{"compound": "heavily doped SiGe (F-43m) with 3.7% substitution of Si by N ([N] = 8.7×10²⁰ cm⁻³)", "system": "atomically ordered alloy, neutral dopants on a regular lattice, r2SCAN cell of the dopant-free crystal, SOC off", "method": "r2SCAN meta-GGA", "remark": "not checked against measurements", "calculated undoped host band gap [eV]": 0.774}
{"compound": "Si3Ge:As (P-4m2, [As] = 3.8×10²⁰ cm⁻³, 3.12% of Ge sites)", "system": "atomically ordered alloy, neutral dopants on a regular lattice, r2SCAN cell of the dopant-free crystal, SOC off", "method": "TASK on r²SCAN geometries", "remark": "not checked against measurements", "calculated undoped host band gap [eV]": 0.757}
{"compound": "InP (F-43m) at 6.25% C occupancy of the In site (1.2×10²¹ C atoms per cm³)", "system": "periodic array of neutral dopants, at the undoped r2SCAN+rVV10 lattice, site symmetry 3m, no spin-orbit coupling", "method": "r2SCAN meta-GGA", "remark": "not checked against measurements", "calculated undoped host band gap [eV]": 1.083}
{"compound": "2H-MoSe2:Nb (P63/mmc, [Nb] = 6.7×10²⁰ cm⁻³, 4.17% of Mo sites)", "system": "bulk layered compound, periodic impurities in the neutral charge state, lattice vectors from r2SCAN+rVV10 before doping, SOC off", "method": "TASK on r²SCAN+rVV10 geometries", "remark": "not checked against measurements", "calculated undoped host band gap [eV]": 1.223}
{"compound": "Fd-3m germanium host with lead impurities at 3.12% occupancy of the Ge site (1.4×10²¹ cm⁻³)", "system": "regularly spaced neutral dopants, constrained to the pristine r2SCAN cell, no SO coupling, CBM assigned to the L point", "method": "TASK on r²SCAN geometries", "remark": "not checked against measurements; the band edge that is followed isn't the host's outermost in this method", "calculated undoped host band gap [eV]": 0.785}
{"compound": "Lu-doped InGaZnO4 (R3m, 25% of In sites substituted, 3.1×10²¹ cm⁻³)", "system": "Ga/Zn layer-ordered crystal, periodic neutral dopants, pristine r2SCAN cell, no SOC", "method": "r2SCAN meta-GGA", "remark": "not checked against measurements", "calculated undoped host band gap [eV]": 1.748, "calculated bandgap from the top of the filled bands to the bottom of the empty bands in the doped cell, on the sampled k-mesh [eV]": 2.029}
{"compound": "SnO2 (P42/mnm) with Ta on 6.25% of the Sn sites (1.7×10²¹ cm⁻³)", "system": "periodic array of neutral dopants, at the undoped r2SCAN lattice, no spin-orbit coupling", "method": "LAK on r²SCAN geometries", "remark": "not checked against measurements", "calculated undoped host band gap [eV]": 2.191}
{"compound": "Si3Ge (P-4m2) with Sn on 0.694% of the Si sites (2.5×10²⁰ cm⁻³)", "system": "ordered alloy, periodic array of neutral dopants, site beside 2 Si and 2 Ge, at the undoped r2SCAN lattice, site symmetry mm2, no spin-orbit coupling", "method": "r2SCAN meta-GGA", "remark": "not checked against measurements", "calculated undoped host band gap [eV]": 0.553}
{"compound": "Ge (Fd-3m) with C on 3.12% of the Ge sites (1.4×10²¹ cm⁻³)", "system": "periodic array of neutral dopants, at the undoped r2SCAN lattice, no spin-orbit coupling, conduction band edge taken at L", "method": "HSE06 on r²SCAN geometries", "remark": "not checked against measurements; the band edge that is followed isn't the host's outermost in this method", "calculated undoped host band gap [eV]": 0.733}
{"compound": "Sn-doped Ge (Fd-3m, 3.4×10²⁰ cm⁻³, 0.781 at.% substitutional Sn)", "system": "regularly spaced neutral dopants, constrained to the pristine r2SCAN cell, no SO coupling, CBM assigned to the L point", "method": "r2SCAN meta-GGA", "remark": "not checked against measurements; the band edge that is followed isn't the host's outermost in this method", "calculated undoped host band gap [eV]": 0.448}
{"compound": "GaN (P63mc) with Se on 6.25% of the N sites (2.7×10²¹ cm⁻³)", "system": "periodic array of neutral dopants, at the undoped r2SCAN lattice, no spin-orbit coupling", "method": "HSE06 on r²SCAN geometries", "remark": "not checked against measurements", "calculated undoped host band gap [eV]": 3.199}
{"compound": "2H-WSe2 (P63/mmc) with N on 6.25% of the Se sites (2.0×10²¹ cm⁻³)", "system": "bulk layered crystal, periodic array of neutral dopants, at the undoped r2SCAN+rVV10 lattice, no spin-orbit coupling", "method": "HSE06 on r²SCAN+rVV10 geometries", "remark": "not checked against measurements", "calculated undoped host band gap [eV]": 1.496}